DFT results

α-cristobalite SiO₂(101) with a single-silanol density of 4.9 nm⁻², band of the Si-O stretch of OH bonded to Si (2 modes per cell) at the reacting site after the step O-HfI3* + NH3 → O-HfI2(NH2)* + HI (earlier: HfI4 binds at O-H and loses I as HI), cell covering 1.6 square nanometres / rev-vdW-DF2 (remark: the product may have lower forms) / average interatomic distance in the bonds that stretch: 1.625 Å